Calculated properties

- isolated Br⁰–Zr⁰ atom pair, lowest electronic state found, head-on collision, by centre-of-mass energy: scalar-relativistic r2SCAN (remark: not checked against measurements) closest-approach distance at 300 eV 0.878 Å, closest-approach distance at 1000 eV 0.627 Å, closest-approach distance at 3000 eV 0.4493 Å
- isolated Fe⁰–Ir⁰ atom pair, lowest electronic state found, head-on collision, by centre-of-mass energy: scalar-relativistic MP2 (remark: not checked against measurements; lacks spin-orbit coupling, which matters here; far from CCSD(T), as second order isn't enough) closest-approach distance at 10 eV 1.424 Å, closest-approach distance at 30 eV 1.270 Å
- an isolated pair of neutral P atoms, lowest electronic state found, head-on collision, by centre-of-mass energy: scalar-relativistic r2SCAN (remark: not checked against measurements) closest-approach distance at 1 eV 1.486 Å, closest-approach distance at 3 eV 1.442 Å, closest-approach distance at 10 eV 1.332 Å, closest-approach distance at 30 eV 1.158 Å, closest-approach distance at 100 eV 0.879 Å, closest-approach distance at 300 eV 0.627 Å
- an isolated pair of neutral Ag and Re atoms, lowest electronic state found, head-on collision, by centre-of-mass energy: scalar-relativistic r2SCAN (remark: not checked against measurements) closest-approach distance at 300 eV 0.966 Å, closest-approach distance at 1000 eV 0.733 Å, closest-approach distance at 3000 eV 0.540 Å
- isolated H⁰–Pt⁰ atom pair, lowest electronic state found, head-on collision, by centre-of-mass energy: scalar-relativistic CCSD(T) (remark: not checked against measurements; lacks spin-orbit coupling, which matters here) closest-approach distance at 1 eV 1.077 Å, closest-approach distance at 3 eV 1.022 Å, closest-approach distance at 10 eV 0.902 Å, closest-approach distance at 30 eV 0.740 Å, closest-approach distance at 100 eV 0.543 Å
- isolated Ba⁰–Lu⁰ atom pair, lowest electronic state found, head-on collision, by centre-of-mass energy: scalar-relativistic ωB97M-V (remark: not checked against measurements) closest-approach distance at 1000 eV 0.746 Å, closest-approach distance at 3000 eV 0.551 Å
- isolated Be⁰–Tl⁰ atom pair, lowest electronic state found, head-on collision, by centre-of-mass energy: scalar-relativistic LDA (remark: not checked against measurements; lacks spin-orbit coupling, which matters here) closest-approach distance at 1 eV 1.816 Å, closest-approach distance at 3 eV 1.646 Å, closest-approach distance at 10 eV 1.379 Å, closest-approach distance at 30 eV 1.113 Å, closest-approach distance at 100 eV 0.838 Å, closest-approach distance at 300 eV 0.613 Å
- isolated Ar⁰–Re⁰ atom pair, lowest electronic state found, head-on collision, by centre-of-mass energy: scalar-relativistic ωB97M-V (remark: not checked against measurements) closest-approach distance at 300 eV 0.840 Å, closest-approach distance at 1000 eV 0.602 Å, closest-approach distance at 3000 eV 0.4259 Å
- isolated Al⁰–Rb⁰ atom pair, lowest electronic state found, head-on collision, by centre-of-mass energy: scalar-relativistic Hartree-Fock (remark: not checked against measurements) closest-approach distance at 1000 eV 0.503 Å, closest-approach distance at 3000 eV 0.327 Å
- isolated Nb⁰–Ba⁰ atom pair, lowest electronic state found, head-on collision, by centre-of-mass energy: scalar-relativistic PBE0 (remark: not checked against measurements) closest-approach distance at 1000 eV 0.711 Å, closest-approach distance at 3000 eV 0.510 Å
- isolated O⁰–Zn⁰ atom pair, lowest electronic state found, head-on collision, by centre-of-mass energy: scalar-relativistic MP2 (remark: not checked against measurements) closest-approach distance at 1 eV 1.346 Å, closest-approach distance at 3 eV 1.283 Å, closest-approach distance at 10 eV 1.159 Å, closest-approach distance at 30 eV 0.994 Å, closest-approach distance at 100 eV 0.768 Å, closest-approach distance at 300 eV 0.568 Å
- isolated F⁰–Re⁰ atom pair, lowest electronic state found, head-on collision, by centre-of-mass energy: scalar-relativistic Hartree-Fock (remark: not checked against measurements; lacks spin-orbit coupling, which matters here) closest-approach distance at 1 eV 1.530 Å, closest-approach distance at 3 eV 1.470 Å, closest-approach distance at 10 eV 1.334 Å, closest-approach distance at 30 eV 1.136 Å, closest-approach distance at 100 eV 0.899 Å
- isolated Cs⁰–Hg⁰ atom pair, lowest electronic state found, head-on collision, by centre-of-mass energy: scalar-relativistic LDA (remark: not checked against measurements) closest-approach distance at 1 eV 2.664 Å, closest-approach distance at 3 eV 2.309 Å, closest-approach distance at 10 eV 1.935 Å, closest-approach distance at 30 eV 1.620 Å, closest-approach distance at 100 eV 1.304 Å, closest-approach distance at 300 eV 1.044 Å
- isolated Mg⁰–Te⁰ atom pair, lowest electronic state found, head-on collision, by centre-of-mass energy: scalar-relativistic ωB97M-V (remark: not checked against measurements) closest-approach distance at 1 eV 1.962 Å, closest-approach distance at 3 eV 1.838 Å, closest-approach distance at 10 eV 1.604 Å, closest-approach distance at 30 eV 1.319 Å, closest-approach distance at 100 eV 1.015 Å, closest-approach distance at 300 eV 0.778 Å
- isolated B⁰–Ti⁰ atom pair, lowest electronic state found, head-on collision, by centre-of-mass energy: scalar-relativistic ωB97M-V (remark: not checked against measurements) closest-approach distance at 1000 eV 0.3065 Å, closest-approach distance at 3000 eV 0.1825 Å
- isolated Ne⁰–Xe⁰ atom pair, lowest electronic state found, head-on collision, by centre-of-mass energy: scalar-relativistic r2SCAN (remark: this method missed its lab check on noble gases' repulsion below 80 eV) closest-approach distance at 1000 eV 0.508 Å, closest-approach distance at 3000 eV 0.3376 Å